Computed values

CoCl3, neutral Co vacancy in a sheet, 32-atom cell / HSE06 hybrid DFT (remark: doubtful: the cell isn't fully relaxed) / ionization potential: 7.78 eV